Compound	Case	Method	Remark	Result
bare Cu(100)	reaction Ru(EtCp)2 → C14H17Ru* + H* (by C-H scission; Ru(EtCp)2 = bis(ethylcyclopentadienyl)ruthenium) at a full inhibitor layer of aniline (bound by aniline → C6H6N* + ½ H2; 3.9 per nm²), 1.01 nm² cell, gas at 10 Pa	transition-state theory on r2SCAN+rVV10	not checked against measurements; crowded by its periodic images; with estimated vibrations	Ea(from adsorbed state, 250 °C) in the Arrhenius rate law 2.67 eV; log10 of the prefactor of the reaction from the adsorbed state in s⁻¹ at 250 °C 13.7; log10(k/s⁻¹) from the adsorbed state at 250 °C -12.0
a-Al2O3 (7.2 OH/nm²)	reaction MoCl5 → MoCl5* (between the inhibitors) at a full inhibitor layer of bis(dimethylamino)dimethylsilane (bound by SiMe2(NMe2)2 + H* → SiC4H12N* + C2H7N; 1.8 per nm²), 1.11 nm² cell, gas at 10 Pa	transition-state theory on optB88-vdW//r2SCAN+rVV10	not checked against measurements; from a constrained structure, not a true saddle; one patch of a glass that a learned potential made; the slab has a lower form; the top may be a constrained point on the way into the layer; with estimated vibrations	Ea(from adsorbed state, 400 °C) in the Arrhenius rate law 0.26 eV; log10 of the reverse rate constant in s⁻¹ at 400 °C 4.1; log10 of the forward rate per site in s⁻¹ at 400 °C, ignoring the reverse reaction 2.9
bare Ru(0001) surface	reaction Ru(EtCp)2 → C14H17Ru* + H* (by C-H scission; Ru(EtCp)2 = bis(ethylcyclopentadienyl)ruthenium) at a full inhibitor layer of 1-octanethiol (bound by OctSH → C8H17S* + ½ H2; 5.7 per nm²), less one molecule per cell,, 1.57 nm² cell, gas at 10 Pa	transition-state theory on optB88-vdW//r2SCAN+rVV10	not checked against measurements; an unconfirmed saddle; the reference layer relaxed to a lower form; with estimated vibrations	Ea(from adsorbed state, 250 °C) in the Arrhenius rate law 1.54 eV; log10(k/s⁻¹) from the adsorbed state at 250 °C -2.0; log10 of the reverse rate constant in s⁻¹ at 250 °C 8.4; log10 of the reaction probability at 250 °C -14.2
bare TiN(100)	reaction Ru(EtCp)(NC4H4) → C11H12NRu* + H* (by C-H scission, on the surface's metal atoms; Ru(EtCp)(NC4H4) = (ethylcyclopentadienyl)(pyrrolyl)ruthenium) at a full inhibitor layer of aniline (bound by aniline → C6H6N* + ½ H2; 4.5 per nm²), less one molecule per cell,, 1.78 nm² cell, gas at 10 Pa	transition-state theory on rev-vdW-DF2//r2SCAN+rVV10	not checked against measurements; with estimated vibrations	Ea(from adsorbed state, 250 °C) in the Arrhenius rate law 0.99 eV; log10(k/s⁻¹) from the adsorbed state at 250 °C 3.6; log10 of the reaction probability at 250 °C -10.3
amorphous HfO2 with 6.7 OH per nm²	reaction O-H* + HfCl4 → O-HfCl3* + HCl at a full inhibitor layer of butyltrihydroxysilane (bound by Si(nBu)(OH)3 + OH* → SiC4H11O3* + H2O; 4.2 per nm²), less one molecule per cell,, 1.19 nm² cell, gas at 10 Pa	transition-state theory on HSE06-D3(BJ)//r2SCAN+rVV10	not checked against measurements; from a constrained structure, not a true saddle; one patch of a glass that a learned potential made; the reference layer relaxed to a lower form; with estimated vibrations	Ea(from adsorbed state, 250 °C) in the Arrhenius rate law 1.18 eV; log10(k/s⁻¹) from the adsorbed state at 250 °C 0.9; log10 of the reaction probability at 250 °C -0.3
Mo(110) with a (2×1) overlayer of 0.5 ML O in threefold hollow sites	reaction [C4H9S]* + HfCl4 → Cl* + [C4H9S]HfCl3 at a full inhibitor layer of butanethiol (bound by BuSH → C4H9S* + ½ H2; 5.0 per nm²), 1.82 nm² cell, gas at 10 Pa	transition-state theory on optB88-vdW//r2SCAN+rVV10	not checked against measurements; from a constrained structure, not a true saddle; the products lie above the transition state; the top may be a constrained point on the way into the layer; with estimated vibrations	Ea(from adsorbed state, 250 °C) in the Arrhenius rate law 1.44 eV; log10(k/s⁻¹) from the adsorbed state at 250 °C -1.3; log10 of the reaction probability at 250 °C -12.7
bare W(110) surface	reaction [C6H6N]* + Si(OH)(OtBu)3 → OH* + [C6H6N]Si(OtBu)3* (Si(OH)(OtBu)3 = tris(tert-butoxy)(hydroxy)silane) at a full inhibitor layer of aniline (bound by aniline → C6H6N* + ½ H2; 2.7 per nm²), 1.48 nm² cell, gas at 10 Pa	transition-state theory on r2SCAN+rVV10	not checked against measurements; an unconfirmed saddle; with estimated vibrations	Ea(from adsorbed state, 250 °C) in the Arrhenius rate law 1.36 eV; log10(k/s⁻¹) from the adsorbed state at 250 °C -1.6; log10 of the reverse rate constant in s⁻¹ at 250 °C 2.1; log10 of the forward rate per site in s⁻¹ at 250 °C, ignoring the reverse reaction -7.3
2×1 reconstruction of Si(100) with one NH2 and one H coadsorbed on each dimer and NH2 at the same end of every dimer in a row	reaction Si-H* + MoCl5 → Si-Cl* + MoHCl4 at a full inhibitor layer of butanethiol (bound by BuSH + NH2* → C4H9S* + NH3; 3.4 per nm²), less one molecule per cell,, 1.18 nm² cell, gas at 10 Pa	transition-state theory on HSE06-D3(BJ)//r2SCAN+rVV10	not checked against measurements; an electron may have moved between the precursor and the surface; its electronic state is in doubt; with estimated vibrations	Ea(from adsorbed state, 400 °C) in the Arrhenius rate law 0.84 eV; log10(k/s⁻¹) from the adsorbed state at 400 °C 7.1; log10 of the reverse rate constant in s⁻¹ at 400 °C 8.0; log10 of the reaction probability at 400 °C -2.1
a-SiO2 (4.1 OH/nm²)	reaction [C2H3O2]* + CoCp(CO)2 → [C2H3O2]Co(C5H5)(CO)* + CO (CoCp(CO)2 = dicarbonyl(cyclopentadienyl)cobalt) at a full inhibitor layer of acetic acid (bound by AcOH + OH* → C2H3O2* + H2O; 3.4 per nm²), less one molecule per cell,, 1.45 nm² cell, gas at 10 Pa	transition-state theory on r2SCAN+rVV10	not checked against measurements; an unconfirmed saddle; one patch of a glass that a learned potential made; the slab has a lower form; with estimated vibrations	Ea(from adsorbed state, 250 °C) in the Arrhenius rate law 1.84 eV; log10 of the prefactor of the reaction from the adsorbed state in s⁻¹ at 250 °C 12.8; log10(k/s⁻¹) from the adsorbed state at 250 °C -4.9; log10 of the reverse rate constant in s⁻¹ at 250 °C 10.2; log10 of the reaction probability at 250 °C -16.6
bare cubic TaN(100), distorted	reaction [C2H6N]* + HfCl4 → Cl* + [C2H6N]HfCl3 at a full inhibitor layer of bis(dimethylamino)dimethylsilane (bound by SiMe2(NMe2)2 → SiC4H12N* + C2H6N*; 1.3 per nm²), 1.54 nm² cell, gas at 10 Pa	transition-state theory on r2SCAN+rVV10	not checked against measurements; from a constrained structure, not a true saddle; its electronic state is in doubt; the ideal slab's distortion is peculiar to this cell; the true top may be higher; with estimated vibrations	Ea(from adsorbed state, 250 °C) in the Arrhenius rate law 1.49 eV; log10 of the prefactor of the reaction from the adsorbed state in s⁻¹ at 250 °C 13.1; log10(k/s⁻¹) from the adsorbed state at 250 °C -1.2; log10 of the reaction probability at 250 °C -2.8
bare CoSi2(111), ending in a Si-Co-Si trilayer	reaction Ru(tmm)(CO)3 → Ru(tmm)(CO)2* + CO* (Ru(tmm)(CO)3 = tricarbonyl(trimethylenemethane)ruthenium) at a full inhibitor layer of (dimethylamino)trimethylsilane (bound by SiMe3(NMe2) → SiC5H14N* + H*; 2.7 per nm²), less one molecule per cell,, 1.10 nm² cell, gas at 10 Pa	transition-state theory on optB88-vdW//r2SCAN+rVV10	not checked against measurements; from a constrained structure, not a true saddle; the top may be a constrained point on the way into the layer; with estimated vibrations	Ea(from adsorbed state, 250 °C) in the Arrhenius rate law 1.44 eV; log10(k/s⁻¹) from the adsorbed state at 250 °C -1.8; log10 of the reverse rate constant in s⁻¹ at 250 °C -5.3; log10 of the reaction probability at 250 °C -11.1
amorphous Ta2O5 with 4.7 OH nm⁻² after the reaction O-H* + MoO2Br2 → O-MoO2Br* + HBr	reaction MoO2Br* + H2 → MoHO2* + HBr, 1.27 nm² cell, gas at 10 Pa	transition-state theory on HSE06-D3(BJ)//r2SCAN+rVV10	not checked against measurements; one patch of a glass that a learned potential made; the adsorbed and transition states count from slightly different forms of the surface; the precursor's own reaction is doubtful; the slab has a lower form	Ea(from adsorbed state, 250 °C) in the Arrhenius rate law 1.51 eV; log10(k/s⁻¹) from the adsorbed state at 250 °C -4.6
β-Si3N4(0001) with 6.0 OH and 6.0 NH per nm², carrying the product of O-H* + Mo(NMe2)4 → O-Mo(NMe2)3* + HNMe2	reaction Mo(NMe2)3* + H2 → MoH(NMe2)2* + HNMe2, 1.50 nm² cell, gas at 10 Pa	transition-state theory on rev-vdW-DF2//r2SCAN+rVV10	not checked against measurements; a bond of the adsorbed molecule is much longer than in the gas; the precursor's own reaction is doubtful; the slab has a lower form	Ea(from adsorbed state, 250 °C) in the Arrhenius rate law 1.05 eV; log10(k/s⁻¹) from the adsorbed state at 250 °C 3.3